| formula | symmetry | system | theory | remark | result |
|---|---|---|---|---|---|
| m-zirconia | - | Nb<sub>Zr</sub>–V<sub>O</sub>, in its lowest form at each charge | DFT-r2SCAN | the supercell may bias an open shell's anisotropy; not checked against measurements | dE_f/dε for biaxial strain in the (001) plane, tension positive, q = 0 36 meV/%; strain derivative of the defect formation energy under uniaxial tension along [100], charge state 0 11 meV/% |
| tantalum nitride (TaN) | #187 | vanadium interstitial | RPBE on r2SCAN geometries | not checked against measurements | solution energy of V relative to bulk V 9.15 eV |
| free-standing SnO<sub>2</sub>(110) thin film (rutile, P42/mnm, 2 cation layers) | - | bare | HSE06 on r2SCAN+rVV10 geometries | not checked against measurements; the k-mesh can miss a band edge | ionisation potential averaged over the two faces 8.93 eV; mean of the top- and bottom-surface EAs 6.20 eV; theoretical energy gap (counting any surface states) 2.73 eV |
| ZrB2 | P6/mmm | dissolved Zn, rich limits set by the pure elements or spontaneous vacancies, ignoring other compounds | PBEsol on r2SCAN geometries | not checked against measurements; may not be converged with the cell's size; this route is in doubt | activation energy for interstitial diffusion at equilibrium under Zr-rich conditions, referenced to the most stable site 9.60 eV; activation energy for interstitial diffusion at equilibrium under B-rich conditions, referenced to the most stable site 9.35 eV |
| the reaction CH3OH* → CH3O* + H* on Ir(111) precovered with 2.9 PF3 per nm² | - | 1.03 nm² cell | optB88-vdW//rev-vdW-DF2 | the same calculation in rev-vdW-DF2 missed its lab check on clean surfaces' barriers; any barrier to entering the layer is left out | E<sub>TS</sub> − E(gas-phase reactant) 0.02 eV |
| tungsten (W) | #229 | ordered alloy with S substituting for 1 of 16 W atoms, neutral W15S cell of symmetry P4mm, in tension along [100], other stresses relaxed | RPBE | not checked against measurements; the cell distorts with no load, and only one orientation of that was followed; earlier instabilities weren't tested | theoretical tensile strength, taken at the first true-stress peak 20.1 GPa; critical engineering strain ε<sub>c</sub> at peak tensile stress 11 %; change in ideal tensile strength relative to the pure host -26.7 % |
| dissociation of adsorbed SiHCl<sub>3</sub> into adsorbed SiCl<sub>3</sub> and H on the C-covered, Si-terminated Mo<sub>3</sub>Si(110) surface (8.9 C nm⁻²) | - | 1.35 nm² cell | harmonic transition-state theory on RPBE//rev-vdW-DF2 | the surface itself rearranges; may include a further rebuilding of the surface; the reactant is unbound in this method, so this means little | log10 of the forward rate constant in s⁻¹ at 200 °C 5.8; log10 of the forward rate constant in s⁻¹ at 300 °C 6.9; log10 of the forward rate constant in s⁻¹ at 400 °C 7.7 |
| A-lanthanum oxide | - | Ge<sub>La</sub>, net spin 1 μB at charge 0 and 0 μB at charge -1, in a metastable form at charge 0 | HISS | one charge is never the lowest (negative U); the host also self-traps holes; such values missed their lab check | vertical luminescence energy for valence-band hole capture, initial defect charge -1 1.60 eV; vertical optical transition energy for hole ionization at q = 0 4.42 eV |
| beta-Si3N4 | P63/m | Ti on Si's site next to interstitial H, net spin 0 μB at charge +1 and 1 μB at charge 0, in a metastable form at charge 0 | DD-r2SCAN | - | charge-state transition level (0/+1) referenced to the VBM 3.16 eV; charge-state transition level (0/+1) under the CBM 3.79 eV |
| Zn2SnO4 | P4122 | interstitial Si | r2SCAN with HSE06 band edges | a lower state may be missing; the guest may have taken a host atom's site; a further charge may be stable | highest stable charge q 4 e |
| SiO<sub>2</sub> on strained Si<sub>0.75</sub>Ge<sub>0.25</sub>(001), lattice-matched in-plane to Si | - | Si dangling bond (backed by two Si and one Ge, a centre of the Pb family) with added O near the interface, 0.9 Å into the Si0.75Ge0.25 from interface 1 | DFT-HSE06 | one site in one model; the passivant also bonds to other atoms; its rebonding leaves an atom further out short of a bond; this method missed its lab check | isotropic HFCC (29Si) of the atom with the largest spin population, charge state 0 -328.9 MHz |
| h-boron nitride | - | V<sub>B</sub>, at the measured lattice, charge 0, spin 1/2, about C2v symmetry, nucleus: B with 3 N at 1.41 to 1.46 Å, 2.96 Å from the atom with the most spin, mean of 2 alike | r2SCAN on HSE06 geometries | may be spin-contaminated | e²qQ/h for ¹¹B 3.50 MHz; Voronoi atomic spin population ρ -0.001 electrons |
| reaction Rh(C2H4)2(acac)* + H* → Rh(C2H4)2* + Hacac* on Rh(100) | - | Hacac: acetylacetone (enol), acac: acetylacetonate | RPBE//rev-vdW-DF2 | this method puts whole depositions too far uphill | Δ<sub>r</sub>E for separately adsorbed species -0.91 eV |
| α-cristobalite SiO2(101) with 4.9 single silanols per nm² | - | band of the Si-O stretch of O bonded to Hf and Si (mixed with the Hf-O stretch of O bonded to Hf and Si; one mode per cell) at the reacting site before the step Hf-O-H* + AlMe3 → Hf-O-AlMe2* + CH4 (earlier: HfCl4 binds at O-H and loses Cl as HCl, then H2O replaces the grafted group's Cl with OH, releasing HCl (three times)), 1.6 nm² cell | DFT-PBEsol | not checked against measurements; rough, from few k-points | in-plane IR intensity per cell (x + y) 30 km/mol |
| the aqueous equilibrium [Ru(OH)4(H2O)2] + C2H4O2 ⇌ [Ru(C2H3O2)(OH)3(H2O)2] + H2O | - | ligand, in any protonation state: acetate | ωB97M-V/SMD//B3LYP-D4 with 12 explicit outer waters | not checked against measurements, and ωB97M-V/SMD's mean absolute error on binding constants is 2.5 log units | decadic logarithm of K<sub>eq</sub> at 25 °C 2.5; standard Gibbs energy of reaction (Δ<sub>r</sub>G°) at 25 °C -14.0 kJ/mol |
| TiAl3 | I4/mmm | S migration by the interstitial mechanism, in the fastest direction, within the (001) plane, under 1 bar each of H2S and H2, as if the solution stayed dilute and no compound formed | r2SCAN + harmonic transition-state theory | not checked against measurements; one saddle of the network is mostly a move of host atoms, with an assumed prefactor | log₁₀ of the permeability Φ (atoms m⁻¹ s⁻¹) at 100 °C -18.8; log₁₀ of the permeability Φ (atoms m⁻¹ s⁻¹) at 400 °C -1.8; log₁₀ of the permeability Φ (atoms m⁻¹ s⁻¹) at 800 °C 6.2 |
| monoclinic HfO2(010) between TiN(001) electrodes with 7.5 more O per nm² | - | Hf atom (bonded to 6 O at 2.02 to 2.19 Å; 2.0 Å from the defect's centre; 3.4 Å into the monoclinic HfO2(010) from the electrode's outer plane) at an O vacancy (4.1 Å into the monoclinic HfO2(010) from the electrode's outer plane) in a stack | r2SCAN ΔSCF | atoms' shifts narrowly missed their lab check; one small model of the interface; includes a wider rearrangement of the stack; atoms move off their sites; the defect has rebonded away from its first site; a lower structure may be missing; the oxide's binding energies are probably too high | Hf 4f binding energy relative to gas-phase HfF<sub>4</sub> (solid referenced to the Fermi level, gas to the vacuum level) -8.51 eV |
| hafnium silicate (HfSiO<sub>4</sub>) | #141 | La<sub>Hf</sub>–P<sub>Si</sub>, charge +1, spin 1/2, about C2v symmetry, nucleus: La with 8 O at 2.29 to 2.49 Å, part of the defect, 2.43 Å from the atom with the most spin | PBEsol on HSE06 geometries | not a gapped ground state in this method | Voronoi atomic spin population ρ 0.019 electrons |
| amorphous multicomponent oxide with In, Ga and Zn cations in a mole ratio of 1:2:1 | - | O atom (bonded to 1 In and 2 Ga; to 1 In, 2 Ga and 1 Zn without the defect; 2.64 Å from the defect) at an O vacancy (charge +2; the missing O was bonded to 2 In, 1 Ga and 1 Zn; nearest metals In at 2.3 Å, In at 2.5 Å, Ga at 2.5 Å, Zn at 2.5 Å and In at 3.3 Å) | DFT-r2SCAN | such values missed their lab check; a learned potential made the glass | ¹⁷O NMR quadrupolar coupling parameter C_Q 4.30 MHz; η<sub>Q</sub> 0.56 |
| O_i near the o-Hf<sub>0.5</sub>Zr<sub>0.5</sub>O<sub>2</sub>(100)/a-Al<sub>2</sub>O<sub>3</sub> interface | - | 4.4 Å into the amorphous Al2O3 from interface 1, bonded to 3 Al at charge 0, bonded to 3 Al at charge -2 | HISS | one site in one model; a metastable level in HSE06; not converged with the cell's size; a charge may be bound only by the small cell; its depth differs with its charge; the same calculation in HSE06 missed its lab check | ε(-1/-2) above the valence band of orthorhombic-phase Hf<sub>0.5</sub>Zr<sub>0.5</sub>O<sub>2</sub> 2.59 eV |
| alpha-Al2O3 | R-3c | Co on Al's site, net spin 0 μB at charge 0 and 1 μB at charge -1, in a metastable form at charge -1 | DFT-r2SCAN | a lower electronic state was found; such barriers missed their lab check, and real ones can be far lower | Marcus barrier height for electron trapping at the defect with charge 0 0.89 eV; classical hole-capture energy barrier from the crossing of the configuration-coordinate curves, initial charge -1 1.05 eV; hole capture barrier from Marcus theory (initial charge state -1) 0.86 eV |
| hydroxylated m-HfO<sub>2</sub>(-111) with 2.3 terminal OH, 2.3 bridging OH and 2.3 H<sub>2</sub>O per nm² | - | surface Hf atom (bonded to 7 O; 2.0 Å below the adsorbate-free surface's top heavy atom) beside intact adsorbed Hf(NEtMe)4, coverage 0.76 per nm² | HSE06 ΔSCF on r2SCAN+rVV10 geometries | its lab check passed, but had no case like this; its calibration, in a metal, may not carry over; at best metastable, as a reacted form is lower; a bond of the surface opens; less sure for a transition metal in a compound | binding energy E<sub>b</sub> of the hafnium 4f7/2 level with respect to the vacuum level of the surface without adsorbates (calibrated to one measured line) 21.10 eV |
| [La(NH<sub>2</sub>OH)(H<sub>2</sub>O)<sub>7</sub>]³⁺(aq) ⇌ [La(NH<sub>2</sub>OH)(OH)(H<sub>2</sub>O)<sub>6</sub>]²⁺(aq) + H⁺(aq) | - | ligand, in any protonation state: hydroxylamine | PBE0-D3(BJ)/SMD//B3LYP-D4 with no outer waters and a literature proton hydration energy | the same calculation in ωB97M-V/SMD missed its lab check; the method's mean absolute error on like measurements is 4.1 log units | acid dissociation exponent at 25 °C 9.4 |
| the aqueous cleavage of the Si-Si bond of SiF3-SiH(SiH3)2 (a cluster model of silicon) by F⁻ | - | 3 further explicit waters, etchant at 1 mol/L, associative path | DLPNO-CCSD(T)/CBS//B3LYP-D4 plus ωB97M-V/SMD solvation | this method missed its lab check; the change with temperature is unreliable | log10 k (Eyring, per bond, k in s⁻¹, 80 °C, 1 M etchant) 3.6 |